Computed values

Ag4TaNb3O12 (Im-3m) by hybrid DFT (HSE06) (remark: doubtful: the cell and its end members may not have kept one structure) → ΔE_mix vs. Pm-3m AgTaO3 and Pm-3m AgNbO3 0.254 meV atom⁻¹
Ag2TaNbO6 (P4/mmm) by DFT (PBEsol) → ΔE_mix vs. Pm-3m AgTaO3 and Pm-3m AgNbO3 0.331 meV atom⁻¹